## SrCuTeO$_6$ (P312), neutral hydrogen interstitial defect, 27-atom cell, from the pure elements
PBEsol results
remark: doubtful: the cell isn't fully relaxed
E$_f$: -1.71 eV

## MoPd4 (I4/m), neutral Mo vacancy, 30-atom cell, Mo-rich
HSE06 results
remark: doubtful: it includes the strain energy of another functional's geometry
E$_f$: 1.95 eV

## KTl (Cmce), neutral K vacancy (next to 4 K and 6 Tl), 24-atom cell, Tl-rich
LDA results
remark: doubtful: it includes the strain energy of another functional's geometry
E$_f$: 1.04 eV

## Y$_6$NiSn$_2$ (P$\bar{6}$2m), neutral nickel-on-tin antisite, 27-atom cell, from the pure elements
HSE06 results
remark: doubtful: it includes the strain energy of another functional's geometry
E$_f$: 0.70 eV

## YPdAs (P4/nmm), neutral nitrogen interstitial defect, 24-atom cell, from the pure elements
r²SCAN results
E$_f$: 0.83 eV

## MgCdSSe (Pm), neutral selenium vacancy defect (next to 3 Cd and 1 Mg), 32-atom cell, from the pure elements
PBEsol results
E$_f$: 2.76 eV

## Ge$_2$Si$_3$ (Cm), neutral germanium vacancy defect (site 3 of 4), 30-atom cell, Ge-rich
SevenNet-0 (machine-learned potential) results
E$_f$: 2.28 eV

## Nb$_8$Ge (Fmmm), neutral niobium vacancy defect (next to 1 Ge and 13 Nb), 36-atom cell, Ge-rich
r²SCAN results
E$_f$: 2.77 eV

## Zr2InS4 (P2/m), neutral In interstitial, 28-atom cell, from the pure elements
HSE06 results
remark: doubtful: it includes the strain energy of another functional's geometry
E$_f$: 0.32 eV

## pyrite-type PtP$_2$, neutral phosphorus vacancy defect, 24-atom cell, P-rich
PBEsol results
E$_f$: 3.80 eV

## Al$_5$P$_2$Sb$_3$ (R3m), neutral antimony vacancy defect (site 1 of 3), 70-atom cell, from the pure elements
SCAN+rVV10 results
remark: doubtful: it includes the strain energy of another functional's geometry
E$_f$: 3.17 eV

## Ru$_4$Rh$_3$ (P6$_3$/m), neutral ruthenium vacancy defect (next to 5 Rh and 7 Ru), 28-atom cell, Ru-rich
HSE06 results
remark: doubtful: it includes the strain energy of another functional's geometry
E$_f$: 2.43 eV

## In$_2$Ga$_3$P$_4$As (Cm), neutral phosphorus vacancy defect (next to 2 Ga and 2 In), 30-atom cell, from the pure elements
LDA results
remark: doubtful: it includes the strain energy of another functional's geometry
E$_f$: 3.02 eV

## La$_2$Rh$_3$Au (R$\bar{3}$m), neutral rhodium-on-lanthanum antisite, 24-atom cell, from the pure elements
PBEsol results
E$_f$: 2.36 eV

## La$_2$Hf$_3$O$_9$ (I23), neutral oxygen vacancy defect (site 2 of 2), 28-atom cell, from the pure elements
r²SCAN results
E$_f$: 6.04 eV

## GaAlPAs (P3m1), neutral arsenic-on-aluminum antisite, 36-atom cell, from the pure elements
r²SCAN results
E$_f$: 2.88 eV